formula	symmetry	system	theory	computed widest band gap in the vicinity of the Fermi level [eV]	computed energy gap between occupied and unoccupied states [eV]	measured
CsAg₃Se₂	#12	-	r2SCAN-L	0.410	0.410	-
monoclinic Ga₂O₃	-	-	HSE12	4.801	4.801	band gap = 4.8 eV (β, 298 K)
LaCrP₂O₈	#147	substitutional Si on the P site (SiP), sublattice concentration 1/6	r2SCAN	3.143	0.021	-
Cd₂Sn₂PSb₃	#5	neutral Cd vacancy defect (VCd), 32-atom supercell	HSE06	0.270	0.000	-